Computed values

| Compound | Symmetry | Case | measured | Functional | Calculated band gap [eV] |
|---|---|---|---|---|---|
| monoclinic Bi$_2$Te$_3$ | C2/m | - | Bi2Te3 (Sb2Te3 type): band gap 0.13 eV (single crystal, 290 K, indirect, nearly intrinsic crystal, optical transmission) | rVV10 | 0.42 |
| HfCuNiAl | F-43m | - | - | r2SCAN meta-GGA | 0.00 |
| hexagonal Au$_5$Rb | P6/mmm | - | - | HSE06 hybrid DFT | 0.00 |
| MgZn4Se2Te3 | R3m | on the lattice of MgCd4Se2Te3 | - | DFT (PBEsol) | 0.17 |